formula & symmetry & theory & electron mobility (μ$_{e}$) in the PD [cm² V⁻¹ s⁻¹] & photodiode hole mobility μ$_{h}$ [cm² V⁻¹ s⁻¹] \\
\hline
TlSbP$_{2}$S$_{6}$ & P2$_{1}$, monoclinic & AMSET (on r²SCAN's bands) & 3.8 & 2.7 \\